When the (110) facet of Ni4ZnAl3 (P4/mmm) (8.1 Å film) is calculated with SevenNet-0 (machine-learned potential), the surface energy σ is 1.21 J/m².

When the (010) facet of GaAlNSb (Cc) (11.2 Å film) is calculated with LDA (VWN) (remark: doubtful: it includes the strain energy of another functional's geometry), the surface energy σ is 0.75 J/m².

We ran PET-MAD-S 1.6 (machine-learned potential) on the (110) facet of ZrAg5 (P4/mmm) (4.1 Å film) and found that its surface energy σ is 1.23 J/m².

We ran r2SCAN on the (001) facet of Pt2Pd8Sn (C2/m) (17.8 Å film) and found that its surface energy σ is 2.01 J/m².

When the (100) facet of MgLaSn (I4/mmm) (9.1 Å film) is calculated with PBEsol, the surface energy σ is 1.10 J/m².

We ran PET-OMat-S (machine-learned potential) on the (010) facet of Mn2Fe2Co (Fmmm) (5.9 Å film) and found that its surface energy σ is 2.37 J/m².

When the (100) facet of TiCoGe2 (P4/nmm) (3.7 Å film) is calculated with r2SCAN, the surface energy σ is 1.37 J/m².

When the (10-11) facet of La6Al7 (R-3m) (9.9 Å film) is calculated with r2SCAN+rVV10, the surface energy σ is 1.18 J/m².